Simulation summary

MnVF4 (P2) by r2SCAN+U → calculated band gap 2.27 eV
tetragonal AgSiBO₄ (I-4) by DFT (r2SCAN) → calculated band gap 3.02 eV